Simulation summary

GeSi₂Sn (Cm) (-1% equibiaxial strain in (001)) was studied in GFN1-xTB (tight binding), where its average volume per atom equals 24.3 Å3/atom.
Within LDA, InN₅Sc₃Y (Cm) (ε_[010] = +3.6%, uniaxial) is found to have an average volume per atom of 12.1 Å3/atom.